DFT results

Ni5Ga3Sn2 in Cmcm by r²SCAN -> unscreened free-electron (Drude) plasma energy 4.62 eV, minimum unscreened plasma energy over polarizations 3.80 eV, lowest bulk plasmon energy 16.07 eV, solar energy absorption of an opaque layer 43 %, luminous transmittance of a 10 nm thick film 32 %, width of the hyperbolic frequency range 0.00 eV
calcium ferrate(IV) in Imma by r²SCAN+U -> unscreened free-electron (Drude) plasma energy 2.98 eV, minimum unscreened plasma energy over polarizations 2.78 eV, lowest bulk plasmon energy 4.48 eV, spectral width of the transmission window above the plasmon 0.00 eV, solar energy absorption of an opaque layer 66 %, luminous transmittance of a 10 nm thick film 57 %